Simulation summary

Calculations on a C atom (bonded to 3 H and C; one of 6 alike) of intact adsorbed 2,2,6,6-tetramethyl-3,5-heptanedione (enol) on bare Cu(111) surface (coverage 0.67 per nm²) with RPBE ΔSCF on r2SCAN+rVV10 geometries (remark: its lab check passed, but had no case like this) yield a C 1s binding energy (referenced to the Fermi level, calibrated to one measured line) of 284.73 eV.

Calculations on a C atom (in C10H10Ni; bonded to H, 2 C and Ni; one of 8 alike) of reacted NiCp2 (inserted into a surface Si-Si bond) on dimerized Si(100) (2×1) fully covered by OH/H pairs, one per dimer, with the OH groups in line along one side of the row (coverage 0.85 per nm²) with PBEsol ΔSCF on r2SCAN+rVV10 geometries (remark: its lab check passed, but had no case like this; the surface is metastable, as it has a lower form; other products may be lower) yield a binding energy Eb of the carbon 1s level with respect to the vacuum level of the surface without adsorbates (calibrated to one measured line) of 289.18 eV.

Calculations on a C atom (in C7H9O3Ru; bonded to H, 2 C and Ru; one of 2 alike) of the adsorbed product of the step O-Ru(EtCp)* + O3 → O-Ru(EtCpO3)* (earlier: Ru(EtCp)(dmpd) binds at O-H and loses dmpd as Hdmpd; dmpd = 2,4-dimethylpentadienyl) on (101) surface of α-cristobalite SiO2 with a single-silanol density of 4.9 nm⁻² (coverage 0.61 per nm²) with HSE06 ΔSCF on r2SCAN+rVV10 geometries (remark: its lab check passed, but had no case like this; the product may have lower forms) yield a binding energy Eb of the carbon 1s level with respect to the vacuum level of the surface without adsorbates (calibrated to one measured line) of 290.32 eV.

With HSE06 ΔSCF on r2SCAN+rVV10 geometries, we obtain for a C atom (in C2H3O2; bonded to 2 O and C) of reacted acetic acid (split into C2H3O2 (on Zr) and H (on O)) on hydroxylated m-ZrO2(001) at a bridging OH coverage of 7.5 nm⁻² (coverage 0.93 per nm²) (remark: its lab check passed, but had no case like this; other products may be lower; less sure, as electrons probably drifted into a level that the hole pulls down) a binding energy Eb of the carbon 1s level with respect to the vacuum level of the surface without adsorbates (calibrated to one measured line) of 293.75 eV.

With PBEsol ΔSCF on r2SCAN+rVV10 geometries, we obtain for a C atom (bonded to 2 H, N and C; one of 4 alike) of intact adsorbed Zr(NEtMe)4 on bare Mo(110) surface (coverage 0.65 per nm²) (remark: its lab check passed, but had no case like this) a C 1s binding energy (referenced to the Fermi level, calibrated to one measured line) of 285.55 eV.

With HSE06 ΔSCF on r2SCAN+rVV10 geometries, we obtain for a C atom (bonded to 3 H and C; 4.4 Å above the adsorbate-free surface's top heavy atom) of intact adsorbed acetylacetone (enol) on hydroxylated m-HfO2(001) at a bridging OH coverage of 7.6 nm⁻² (coverage 0.95 per nm²) (remark: its lab check passed, but had no case like this; at best metastable, as a reacted form is lower) a binding energy Eb of the carbon 1s level with respect to the vacuum level of the surface without adsorbates (calibrated to one measured line) of 291.02 eV.

Calculations on a C atom (bonded to H, 2 C and Co; C-C 1.50 to 1.51 Å, C-Co 2.02 Å) of intact adsorbed CoCp2 on bare Ir(111) surface (coverage 0.98 per nm²) with RPBE ΔSCF on r2SCAN+rVV10 geometries (remark: its lab check passed, but had no case like this; partly dissociated, with a bond stretched by over 18%; may be in another magnetic state) yield a C 1s binding energy (referenced to the Fermi level, calibrated to one measured line) of 283.43 eV.

With HSE06 ΔSCF on r2SCAN+rVV10 geometries, we obtain for a C atom (in a molecule with no bond to the surface; bonded to 3 H and C) of intact adsorbed Pt(MeCp)Me3 on Al2O3 (amorphous, 7.2 surface OH per nm²) (coverage 0.90 per nm²) (remark: its lab check passed, but had no case like this; one small patch, and a learned potential made the glass; the surface is metastable, as it has a lower form) a binding energy Eb of the carbon 1s level with respect to the vacuum level of the surface without adsorbates (calibrated to one measured line) of 289.64 eV.

With r2SCAN ΔSCF on r2SCAN+rVV10 geometries, we obtain for a C atom (in C11H19O2Ti; bonded to 3 H and C; 2.1 Å above the adsorbate-free surface's top heavy atom; one of 2 alike) of the adsorbed product of the step O-Ti(C5Me5)(OMe)2* + H2O → O-Ti(C5Me5)(OH)(OMe)* + MeOH (earlier: Ti(C5Me5)(OMe)3 binds at O-H and loses OMe as MeOH) on hydroxylated (001) face of anatase-phase TiO2 bearing 4.7 terminal OH groups per square nanometer (coverage 0.78 per nm²) (remark: its lab check passed, but had no case like this; the real surface's full reconstruction is left out; the product may have lower forms) a binding energy Eb of the carbon 1s level with respect to the vacuum level of the surface without adsorbates (calibrated to one measured line) of 290.51 eV.

With HSE06 ΔSCF on r2SCAN+rVV10 geometries, we obtain for a C atom (bonded to 3 H and C) of intact adsorbed EtSH on bare zinc-blende ZnS(110) (coverage 0.82 per nm²) (remark: its lab check passed, but had no case like this) a binding energy Eb of the carbon 1s level with respect to the vacuum level of the surface without adsorbates (calibrated to one measured line) of 290.59 eV.

With r2SCAN ΔSCF on r2SCAN+rVV10 geometries, we obtain for a C atom (bonded to 3 H and C; one of 4 alike) of intact adsorbed Hf(NEtMe)4 on bare (0001) face of beta-Si3N4 (coverage 0.67 per nm²) (remark: its lab check passed, but had no case like this; the surface is metastable, as it has a lower form; partly dissociated, with a bond stretched by over 18%) a binding energy Eb of the carbon 1s level with respect to the vacuum level of the surface without adsorbates (calibrated to one measured line) of 290.44 eV.

Calculations on a C atom (in C7H11HfN; bonded to 3 H and N; one of 2 alike) of the adsorbed product of the step O-H* + O-Hf(C5H5)(NMe2)2* → (O)2Hf(C5H5)(NMe2)* + HNMe2 (earlier: HfCp(NMe2)3 binds at O-H and loses NMe2 as HNMe2) on hydroxylated hexagonal La2O3(0001), with 10.0 OH per nm² (coverage 0.83 per nm²) with r2SCAN ΔSCF on r2SCAN+rVV10 geometries (remark: its lab check passed, but had no case like this; one of several forms of this termination; the surface is metastable, as it has a lower form; the product may have lower forms; a little less sure, as it converged slowly) yield a binding energy Eb of the carbon 1s level with respect to the vacuum level of the surface without adsorbates (calibrated to one measured line) of 289.82 eV.